* Au(100) slab, initially bare, with Br surface coverage of 17.8 atoms per square nanometre, 1.34 nm² supercell: rev-vdW-DF2//r2SCAN+rVV10 (remark: a rebuilt layer, which a real surface needn't reach; r2SCAN+rVV10 missed its lab check on level shifts) electronic work function 6.25 eV, work function change upon surface modification 0.95 eV
* SiHCl3/Si(100)-(2×1) with OH and H on opposite ends of each dimer and every OH on the same side of the row, molecularly adsorbed at 0.85 per nm²: r2SCAN+rVV10 (remark: not checked against measurements; at best metastable, as a reacted form is lower in r2SCAN+rVV10) adsorption energy, negative when adsorption is favourable -0.43 eV
* the reaction NH* + O* → OH* + N* on Si-terminated CoSi2(111) precovered with 5.4 SiCl per nm², 1.12 nm² cell: optB88-vdW//rev-vdW-DF2 (remark: the same calculation in rev-vdW-DF2 missed its lab check on clean surfaces' barriers; the products may have a lower form, or attract; only an estimate, as no saddle converged; the top lies below the separated reactants or products) reverse E_a relative to isolated adsorbed products -0.23 eV
* polar Pca2₁ HfO2 containing Mg on 3.12% of cation sites together with compensating O-site vacancies on 1.56% of O sites, film constrained in plane to the (111) net of the polar phase, biaxially strained by 0%, own lowest-energy orientation, alloy modeled by one Hf31MgO63 SQS: LDA (remark: not checked against measurements) smallest pseudocubic lattice constant 4.982 Å, intermediate pseudocubic lattice constant 5.006 Å, longest cell edge in the pseudocubic setting 5.176 Å
* InGaZnO4 with an amorphous structure, O atom (bonded to 2 Ga and 1 Zn; 3.67 Å from the defect) at interstitial H (charge -1; as a hydroxyl; nearest metals Zn at 2.3 Å, Ga at 2.3 Å, Ga at 2.5 Å, Ga at 2.6 Å and Zn at 2.9 Å): r2SCAN (remark: not checked against measurements; a learned potential made the glass; it may ionize in a larger cell; metals trap two of the electrons, and in HSE06 such forms are almost never as stable as charge +1; without the cell's charged background, about 0.2 eV higher per unit of positive charge; with the core hole its sign may differ) initial-state O 1s core-level shift (CLS) from the mean O binding energy in the defect-free film 0.03 eV, initial-state O 1s core-level shift (CLS) from the same atom's binding energy in the pristine structure 0.14 eV
* gas-phase dissociation Ge(NMe2)⁻ → Ge⁻ + NMe2: ωB97M-V//ωB97X-D3(BJ) (remark: not checked against measurements; a ground state's spin is unsure) dissociation energy at 0 K 2.24 eV
* the aqueous cleavage of the Si-N bond of Si(NH2)2-NH in the ring Si(NH2)2NH(SiH2NH) (a cluster model of silicon nitride) by HF with H3O⁺, 3 further explicit waters, etchant at 1 mol/L, its parts already together, an alternative to the lowest path found, associative path: ωB97M-V/SMD//B3LYP-D4 (remark: this method missed its lab check; ωB97M-V's Si-N barriers are far below those from measured etch rates) Gibbs free energy barrier at 25 °C (largest rise from the reactants or any preceding minimum) 18.5 kJ mol⁻¹
* gaseous TiCl2(NH2)⁺, singlet, cation of: amidodichlorotitanium: ωB97X-D3(BJ) q_Hirshfeld(Ti) 0.84 e, charge on each chlorine atom by Hirshfeld partitioning 0.01 e, net charge on the amido ligand from Hirshfeld population analysis 0.13 e
* Au grown pseudomorphically on Ti(0001): PBEsol (remark: the same calculation in r2SCAN+rVV10 missed its lab check on wetting; the slab's magnetism may be an artefact) energy per atom to add ML 1, referenced to strain-free bulk metal (negative if wetting) -0.89 eV, formation energy per atom of monolayer 2 relative to the unstrained bulk metal -0.08 eV, formation energy per atom of monolayer 3 relative to the unstrained bulk metal 0.09 eV, surface energy change Δγ at 1 ML, with the film metal referenced to its bulk -1.95 J/m2, cohesive energy per atom of the first monolayer on the substrate, including film–substrate bonding, vs. free atoms (positive = bound) 4.62 eV, energy cost per atom of placing the first monolayer in the second layer, with the substrate's top layer above it 0.62 eV
* *SiF2 → *SiF + *F over Mo(110): harmonic transition-state theory on optB88-vdW//rev-vdW-DF2 (remark: the same calculation in rev-vdW-DF2 missed its lab check on barriers) log10 of the forward rate coefficient in s⁻¹ at 200 °C 9.2, log10 of the forward rate coefficient in s⁻¹ at 300 °C 9.7, log10 of the forward rate coefficient in s⁻¹ at 400 °C 10.1, log10 of the reverse rate constant in s⁻¹ at 300 °C, per site at unit coverages 6.0, reactive sticking coefficient at 300 °C (log10) 0.0
* the reaction CNH* → NH* + C* on Rh(111) precovered with 4.0 C per nm², 1.01 nm² cell: harmonic transition-state theory on RPBE//rev-vdW-DF2 (remark: the layer rearranges into a higher form than its reference, and a lower one may exist; the barrier may be too high, as the path starts above the reactants' lowest state) log10 of the reverse rate constant in s⁻¹ at 300 °C, per site at unit coverages -0.6
* bare Ru(0001) surface, reaction RuO4 → RuO3* + O* at a full inhibitor layer of butylphosphonic acid (bound by BuPO3H2 → PC4H10O3* + ½ H2; 5.7 per nm²), surface cell area 1.57 nm², p = 10 Pa: transition-state theory on optB88-vdW//r2SCAN+rVV10 (remark: not checked against measurements; each molecule is taken to wait as the bound ion; from a constrained structure, not a true saddle; includes a rearrangement of the surface; other bonds change too; the adsorbed precursor is ionized, so this holds only at about one per cell; the inhibitors move aside, over an unknown barrier; the reference layer relaxed to a lower form; the top may be a constrained point on the way into the layer; with estimated vibrations) log10 of the net rate per site in s⁻¹ at 150 °C, ignoring competing reactions -22.1, log10 of the net rate per site in s⁻¹ at 250 °C, ignoring competing reactions -16.5, log10 of the net rate per site in s⁻¹ at 350 °C, ignoring competing reactions -13.7